First-principles data

dissociation of adsorbed cyclo[C(CH₂)CHCHCHCH] into cyclo[C(CH₂)CCHCHCH]* and H* on Al/Sc-terminated Al₃Sc(111) by harmonic transition-state theory on RPBE//rev-vdW-DF2 → 200 °C forward rate constant, log10(k/s⁻¹) -2.4, 300 °C forward rate constant, log10(k/s⁻¹) 0.3, 400 °C forward rate constant, log10(k/s⁻¹) 2.2, log10 of the backward rate constant in site⁻¹ s⁻¹ at 300 °C and unit coverages 1.7, log10 of the reactive sticking coefficient at 300 °C -7.6
elementary step CH₃NH₂* + * → CH₂NH₂* + H* on Ni(111) by harmonic transition-state theory on rev-vdW-DF2 (remark: this method missed its lab check on barriers) → 200 °C forward rate constant, log10(k/s⁻¹) 4.4, 300 °C forward rate constant, log10(k/s⁻¹) 5.8, 400 °C forward rate constant, log10(k/s⁻¹) 6.8, log10 of the backward rate constant in site⁻¹ s⁻¹ at 300 °C and unit coverages 6.1, log10 of the reactive sticking coefficient at 300 °C -1.4
the reaction MoCl2* + H* → MoCl* + HCl* on Si-terminated Mo5Si3(110) by harmonic transition-state theory on optB88-vdW//rev-vdW-DF2 (remark: the same calculation in rev-vdW-DF2 missed its lab check on barriers; only an estimate, as no saddle converged) → log10(kf/s⁻¹) at 200 °C, per site at unit coverages -7.1, log10(kf/s⁻¹) at 300 °C, per site at unit coverages -3.1, log10(kf/s⁻¹) at 400 °C, per site at unit coverages -0.3, log10 of the backward rate constant in site⁻¹ s⁻¹ at 300 °C and unit coverages 12.6
the reaction SiH3N(CH3)2* → N(CH3)2* + SiH3* on Si-terminated NiSi2(111) by harmonic transition-state theory on RPBE//rev-vdW-DF2 (remark: only an estimate, as no saddle converged; the reactant is unbound in this method, so this means little) → 200 °C forward rate constant, log10(k/s⁻¹) 9.2, 300 °C forward rate constant, log10(k/s⁻¹) 9.8, 400 °C forward rate constant, log10(k/s⁻¹) 10.2
surface decomposition of CH₂CC* to CHCC* + H* on the Al termination of θ-CuAl₂(001) by harmonic transition-state theory on r2SCAN+rVV10//rev-vdW-DF2 (remark: the same calculation in rev-vdW-DF2 missed its lab check on barriers; the surface itself rearranges) → 200 °C forward rate constant, log10(k/s⁻¹) -1.5, 300 °C forward rate constant, log10(k/s⁻¹) 1.2, 400 °C forward rate constant, log10(k/s⁻¹) 3.1, log10 of the backward rate constant in site⁻¹ s⁻¹ at 300 °C and unit coverages 5.0
HCHO(a) → CH₂(a) + O(a) on the Si-terminated (110) face of Mo₃Si by harmonic transition-state theory on optB88-vdW//rev-vdW-DF2 (remark: the same calculation in rev-vdW-DF2 missed its lab check on barriers) → 200 °C forward rate constant, log10(k/s⁻¹) 7.2, 300 °C forward rate constant, log10(k/s⁻¹) 8.2, 400 °C forward rate constant, log10(k/s⁻¹) 9.0, log10 of the backward rate constant in site⁻¹ s⁻¹ at 300 °C and unit coverages 0.6, log10 of the reactive sticking coefficient at 300 °C 0.0
the reaction C2H4* → 2 CH2* on Rh(211) by harmonic transition-state theory on r2SCAN+rVV10//rev-vdW-DF2 (remark: the same calculation in rev-vdW-DF2 missed its lab check on barriers; the slab's lower magnetic state isn't used) → 200 °C forward rate constant, log10(k/s⁻¹) 1.1, 300 °C forward rate constant, log10(k/s⁻¹) 3.2, 400 °C forward rate constant, log10(k/s⁻¹) 4.7, log10 of the backward rate constant in site⁻¹ s⁻¹ at 300 °C and unit coverages 4.6, log10 of the reactive sticking coefficient at 300 °C 0.0
SiFI(ads) → SiF(ads) + I(ads) on Si-terminated C54-phase TiSi₂(111) by harmonic transition-state theory on rev-vdW-DF2 (remark: this method missed its lab check on barriers; the saddle has no imaginary mode on a rigid slab) → 200 °C forward rate constant, log10(k/s⁻¹) 8.8, 300 °C forward rate constant, log10(k/s⁻¹) 9.4, 400 °C forward rate constant, log10(k/s⁻¹) 9.9, log10 of the backward rate constant in site⁻¹ s⁻¹ at 300 °C and unit coverages 9.1
splitting of adsorbed CH₂CH into adsorbed CH₂C and one hydrogen adatom on the nitrogen-terminated (101̄1) plane of epsilon-phase TaN by harmonic transition-state theory on optB88-vdW//rev-vdW-DF2 (remark: the same calculation in rev-vdW-DF2 missed its lab check on barriers) → 200 °C forward rate constant, log10(k/s⁻¹) 5.3, 300 °C forward rate constant, log10(k/s⁻¹) 6.8, 400 °C forward rate constant, log10(k/s⁻¹) 7.9, log10 of the backward rate constant in site⁻¹ s⁻¹ at 300 °C and unit coverages 1.9
reaction of adsorbed Ta(CH₃)₂ with adsorbed H to form adsorbed Ta(CH₃) and adsorbed CH₄ on the Al-terminated (110) facet of Al₃Ta by harmonic transition-state theory on r2SCAN+rVV10//rev-vdW-DF2 (remark: the same calculation in rev-vdW-DF2 missed its lab check on barriers; a lower minimum lies just before the saddle) → log10(kf/s⁻¹) at 200 °C, per site at unit coverages 5.1, log10(kf/s⁻¹) at 300 °C, per site at unit coverages 6.4, log10(kf/s⁻¹) at 400 °C, per site at unit coverages 7.4
elementary step CH₃CH(CH₃)OH* → CH₃C(CH₃)OH* + H* on EtCp-covered Ru(0001) (1.9 EtCp nm⁻²), 1.59 nm² cell by harmonic transition-state theory on RPBE//rev-vdW-DF2 (remark: may be too fast, as any rise to the separated fragments isn't counted; the reactant is unbound in this method, so this means little) → 200 °C forward rate constant, log10(k/s⁻¹) -2.0, 300 °C forward rate constant, log10(k/s⁻¹) 0.4, 400 °C forward rate constant, log10(k/s⁻¹) 2.2
the reaction Mo(NH3)F4* → MoF4* + NH3* on Mo/N-terminated β-Mo2N(001) by harmonic transition-state theory on optB88-vdW//rev-vdW-DF2 (remark: the same calculation in rev-vdW-DF2 missed its lab check on barriers; the barrier may be too low, as DFT didn't follow the whole path) → 200 °C forward rate constant, log10(k/s⁻¹) 2.1, 300 °C forward rate constant, log10(k/s⁻¹) 3.9, 400 °C forward rate constant, log10(k/s⁻¹) 5.1
fragmentation of adsorbed CH₃NCNCH₂ into CH₃NCN and CH₂ adspecies on Si-terminated CoSi₂(111) by harmonic transition-state theory on RPBE//rev-vdW-DF2 → 200 °C forward rate constant, log10(k/s⁻¹) 2.5, 300 °C forward rate constant, log10(k/s⁻¹) 4.4, 400 °C forward rate constant, log10(k/s⁻¹) 5.7, log10 of the backward rate constant in site⁻¹ s⁻¹ at 300 °C and unit coverages 2.2
the reaction Ir(EtCp)(CO)* → Ir(EtCp)* + CO* on Ir(111) by harmonic transition-state theory on optB88-vdW//rev-vdW-DF2 (remark: the same calculation in rev-vdW-DF2 missed its lab check on barriers) → 200 °C forward rate constant, log10(k/s⁻¹) 12.1, 300 °C forward rate constant, log10(k/s⁻¹) 12.2, 400 °C forward rate constant, log10(k/s⁻¹) 12.3, log10 of the backward rate constant in site⁻¹ s⁻¹ at 300 °C and unit coverages 8.9
reaction Ti(N(CH3)2)2(C2H5)Cl* → Ti(N(CH3)2)2(C2H4)Cl* + H* on Al-terminated γ-TiAl(110) by harmonic transition-state theory on optB88-vdW//rev-vdW-DF2 (remark: the same calculation in rev-vdW-DF2 missed its lab check on barriers; further bonds break past the saddle) → 200 °C forward rate constant, log10(k/s⁻¹) 7.6, 300 °C forward rate constant, log10(k/s⁻¹) 8.5, 400 °C forward rate constant, log10(k/s⁻¹) 9.1, log10 of the backward rate constant in site⁻¹ s⁻¹ at 300 °C and unit coverages 8.6
CH₃C(CH)O(ads) → CH₃CCH(ads) + O(ads) on TiN(100) with mixed N/Ti termination by harmonic transition-state theory on rev-vdW-DF2 (remark: this method missed its lab check on barriers) → 200 °C forward rate constant, log10(k/s⁻¹) -2.0, 300 °C forward rate constant, log10(k/s⁻¹) 0.8, 400 °C forward rate constant, log10(k/s⁻¹) 2.9, log10 of the backward rate constant in site⁻¹ s⁻¹ at 300 °C and unit coverages 9.4
the reaction W(CH3)2* + H* → W(CH3)* + CH4* on Si-terminated tetragonal WSi2(112) by harmonic transition-state theory on rev-vdW-DF2 (remark: this method missed its lab check on barriers; a much lower path may exist) → log10(kf/s⁻¹) at 200 °C, per site at unit coverages 0.7, log10(kf/s⁻¹) at 300 °C, per site at unit coverages 3.0, log10(kf/s⁻¹) at 400 °C, per site at unit coverages 4.7, log10 of the backward rate constant in site⁻¹ s⁻¹ at 300 °C and unit coverages 1.6
reaction Ti(C6H6)* → Ti(cyclo[CCHCHCHCHCH])* + H* on Si-terminated TiSi(210) (axes b < c < a) by harmonic transition-state theory on optB88-vdW//rev-vdW-DF2 (remark: the same calculation in rev-vdW-DF2 missed its lab check on barriers; the barrier may be too low, as DFT didn't follow the whole path) → 200 °C forward rate constant, log10(k/s⁻¹) 2.3, 300 °C forward rate constant, log10(k/s⁻¹) 4.1, 400 °C forward rate constant, log10(k/s⁻¹) 5.4, log10 of the backward rate constant in site⁻¹ s⁻¹ at 300 °C and unit coverages 4.0
elementary step CH₃CH(C)OH* + * → CH₃CHC* + OH* on Co(0001) by harmonic transition-state theory on r2SCAN+rVV10//rev-vdW-DF2 (remark: the same calculation in rev-vdW-DF2 missed its lab check on barriers) → 200 °C forward rate constant, log10(k/s⁻¹) 7.8, 300 °C forward rate constant, log10(k/s⁻¹) 8.8, 400 °C forward rate constant, log10(k/s⁻¹) 9.5, log10 of the backward rate constant in site⁻¹ s⁻¹ at 300 °C and unit coverages -1.3
TaF₄(a) → TaF₃(a) + F(a) on the Si-terminated (101̄2) face of TaSi₂ by harmonic transition-state theory on r2SCAN+rVV10//rev-vdW-DF2 (remark: the same calculation in rev-vdW-DF2 missed its lab check on barriers; the barrier may be far too high, as the path may not begin at the reactant's lowest pose) → 200 °C forward rate constant, log10(k/s⁻¹) 4.4, 300 °C forward rate constant, log10(k/s⁻¹) 5.8, 400 °C forward rate constant, log10(k/s⁻¹) 6.8, log10 of the backward rate constant in site⁻¹ s⁻¹ at 300 °C and unit coverages 8.4
the reaction CH3OH* → CH2OH* + H* on Si-terminated IrSi(011) (axes b < a < c) by harmonic transition-state theory on RPBE//rev-vdW-DF2 → 200 °C forward rate constant, log10(k/s⁻¹) -3.9, 300 °C forward rate constant, log10(k/s⁻¹) -1.1, 400 °C forward rate constant, log10(k/s⁻¹) 0.8, log10 of the backward rate constant in site⁻¹ s⁻¹ at 300 °C and unit coverages 3.0, log10 of the reactive sticking coefficient at 300 °C -14.6
reaction Cu(Cp)* + O* → Cu* + cyclo[CH(O)CHCHCHCH]* on Cu(111) by harmonic transition-state theory on optB88-vdW//rev-vdW-DF2 (remark: the same calculation in rev-vdW-DF2 missed its lab check on barriers; the saddle is only one stage's, and another may be higher; DFT didn't follow the whole path) → log10(kf/s⁻¹) at 200 °C, per site at unit coverages 2.9, log10(kf/s⁻¹) at 300 °C, per site at unit coverages 4.6, log10(kf/s⁻¹) at 400 °C, per site at unit coverages 5.7, log10 of the backward rate constant in site⁻¹ s⁻¹ at 300 °C and unit coverages 12.4
reaction Mo(Cp)* → Mo* + (Cp)* on Mo(110) by harmonic transition-state theory on optB88-vdW//rev-vdW-DF2 (remark: the same calculation in rev-vdW-DF2 missed its lab check on barriers) → 200 °C forward rate constant, log10(k/s⁻¹) 11.4, 300 °C forward rate constant, log10(k/s⁻¹) 11.7, 400 °C forward rate constant, log10(k/s⁻¹) 11.8, log10 of the backward rate constant in site⁻¹ s⁻¹ at 300 °C and unit coverages 11.1
the reaction acac* → CH3C(O)CHC(CH2)O* + H* on Ni/Si-terminated NiSi(111), acac: acetylacetonate by harmonic transition-state theory on r2SCAN+rVV10//rev-vdW-DF2 (remark: the same calculation in rev-vdW-DF2 missed its lab check on barriers) → 200 °C forward rate constant, log10(k/s⁻¹) 5.3, 300 °C forward rate constant, log10(k/s⁻¹) 6.6, 400 °C forward rate constant, log10(k/s⁻¹) 7.4, log10 of the backward rate constant in site⁻¹ s⁻¹ at 300 °C and unit coverages 3.3
elementary step WF₅* + * → WF₄* + F* on W(110) by harmonic transition-state theory on rev-vdW-DF2 (remark: this method missed its lab check on barriers; the saddle is mainly another motion than the bond's breaking) → 200 °C forward rate constant, log10(k/s⁻¹) 9.2, 300 °C forward rate constant, log10(k/s⁻¹) 9.8, 400 °C forward rate constant, log10(k/s⁻¹) 10.1, log10 of the backward rate constant in site⁻¹ s⁻¹ at 300 °C and unit coverages 4.5
the reaction AlH(N(CH3)3)* → AlH* + N(CH3)3* on Al/Rh-terminated RhAl(110) by harmonic transition-state theory on rev-vdW-DF2 (remark: this method missed its lab check on barriers; further bonds break past the saddle) → 200 °C forward rate constant, log10(k/s⁻¹) 2.3, 300 °C forward rate constant, log10(k/s⁻¹) 4.4, 400 °C forward rate constant, log10(k/s⁻¹) 5.9, log10 of the backward rate constant in site⁻¹ s⁻¹ at 300 °C and unit coverages 6.6
reaction Hf(N(CH3)2)2(NH2)* → Hf(N(CH3)2)(NH2)* + N(CH3)2* on Hf/N-terminated HfN(100) by harmonic transition-state theory on RPBE//rev-vdW-DF2 (remark: the program warned about an electronic state) → 200 °C forward rate constant, log10(k/s⁻¹) 5.5, 300 °C forward rate constant, log10(k/s⁻¹) 6.9, 400 °C forward rate constant, log10(k/s⁻¹) 7.8, log10 of the backward rate constant in site⁻¹ s⁻¹ at 300 °C and unit coverages 2.8
PtCl(CO)₂* → PtCl(CO)* + CO* over the Si-terminated (011) facet of PtSi (b < a < c) by harmonic transition-state theory on RPBE//rev-vdW-DF2 (remark: a bond is so stretched that an adsorbate may be little more than its pieces; the barrier may be too low, as DFT didn't follow the whole path) → 200 °C forward rate constant, log10(k/s⁻¹) 7.9, 300 °C forward rate constant, log10(k/s⁻¹) 8.8, 400 °C forward rate constant, log10(k/s⁻¹) 9.5
AlHCl(ads) → AlCl(ads) + H(ads) on IrAl(110) with mixed Al/Ir termination by harmonic transition-state theory on rev-vdW-DF2 (remark: this method missed its lab check on barriers; a bond is so stretched that an adsorbate may be little more than its pieces) → 200 °C forward rate constant, log10(k/s⁻¹) 12.2, 300 °C forward rate constant, log10(k/s⁻¹) 12.4, 400 °C forward rate constant, log10(k/s⁻¹) 12.5
reaction Ni(tmeda)Cl2* → Ni(CH3N(CH3)CH2CHN(CH3)CH3)Cl2* + H* on Al/Ni-terminated NiAl(110) precovered with 12.2 Al per nm², 1.64 nm² cell, tmeda: tetramethylethylenediamine by harmonic transition-state theory on r2SCAN+rVV10//rev-vdW-DF2 (remark: the same calculation in rev-vdW-DF2 missed its lab check on clean surfaces' barriers; an adsorbed state may be short-lived; it may split as it lands; the surface itself rearranges; only an estimate, as no saddle converged; may be too fast, as any rise to the separated fragments isn't counted; may be bound too weakly, as this method favours another spin) → 200 °C forward rate constant, log10(k/s⁻¹) 1.0, 300 °C forward rate constant, log10(k/s⁻¹) 3.2, 400 °C forward rate constant, log10(k/s⁻¹) 4.8
cyclo[CH(SiCl₃)CHCHCHCH](ads) → C5H5(ads) + SiCl₃(ads) over Si-terminated NbSi₂ (101̄2) by harmonic transition-state theory on RPBE//rev-vdW-DF2 → 200 °C forward rate constant, log10(k/s⁻¹) -6.2, 300 °C forward rate constant, log10(k/s⁻¹) -2.8, 400 °C forward rate constant, log10(k/s⁻¹) -0.5, log10 of the backward rate constant in site⁻¹ s⁻¹ at 300 °C and unit coverages -4.6, log10 of the reactive sticking coefficient at 300 °C -22.3
F atom transfer from adsorbed SiHF₂ to the Si-terminated (112) surface of tetragonal MoSi₂, leaving SiHF* by harmonic transition-state theory on optB88-vdW//rev-vdW-DF2 (remark: the same calculation in rev-vdW-DF2 missed its lab check on barriers; the saddle is mainly another motion than the bond's breaking) → 200 °C forward rate constant, log10(k/s⁻¹) 7.1, 300 °C forward rate constant, log10(k/s⁻¹) 8.0, 400 °C forward rate constant, log10(k/s⁻¹) 8.6, log10 of the backward rate constant in site⁻¹ s⁻¹ at 300 °C and unit coverages 7.2